Calculated properties

Calculations on a (100)-oriented film of BCaGeP (~8 Å thick, indexed on the ordered crystal's axes, outermost Ge replaced by Zr) with DFT (PBEsol) yield an electron affinity of 3.03 eV.